{"formula": "C3H6Cl6Si3", "sg": "P-1", "case": "at 1 GPa", "xc": "r²SCAN+D3(BJ)-ATM", "remark": "doubtful", "effective mass of electrons [m₀]": 2.41}
{"formula": "C2H6Cd", "sg": "P21/c", "xc": "r²SCAN+D3(BJ)", "effective mass of electrons [m₀]": 0.91}
{"formula": "As1 P2 S6 Tl1", "sg": "P21", "xc": "LMBJ", "remark": "doubtful", "effective mass of electrons [m₀]": 2.92}
{"formula": "Cl2 Cr1 F1", "sg": "Immm", "case": "under biaxial strain of -1% in the (001) plane", "xc": "r²SCAN+rVV10", "remark": "doubtful", "effective mass of electrons [m₀]": 1.22}
{"formula": "Cl6 K1 Na1 Sr2", "sg": "R3", "case": "under biaxial strain of -2.4% in the (10-10) plane", "xc": "OFR2", "effective mass of electrons [m₀]": 0.45}
{"formula": "Co1 Ga1 Lu1 O4", "sg": "Cm", "case": "at 6 GPa", "xc": "HSE06", "effective mass of electrons [m₀]": 0.39}
{"formula": "tetragonal CaTiO3 perovskite", "case": "-0.75% axial strain in the [110] direction", "xc": "AM05", "remark": "doubtful", "effective mass of electrons [m₀]": 0.75}
{"formula": "RbTe", "sg": "Pbam", "case": "+2.4% uniaxial strain along [100], other dimensions held", "xc": "PBEsol", "remark": "doubtful", "effective mass of electrons [m₀]": 0.76}
{"formula": "Co1 Na2 O4 Sc1", "sg": "P2/m", "xc": "PBEsol", "effective mass of electrons [m₀]": 1.23}
{"formula": "Br2 H1 Tl1", "sg": "I4/mcm", "case": "shear strain of +4.5% between the [110] and [001] directions", "xc": "r2SCAN", "effective mass of electrons [m₀]": 0.32}
{"formula": "Pb5HgS6", "sg": "C2/m", "xc": "PBEsol", "effective mass of electrons [m₀]": 0.20}
{"formula": "Cl1 Cu4 I3", "sg": "P-43m", "xc": "r2SCAN", "effective mass of electrons [m₀]": 0.21}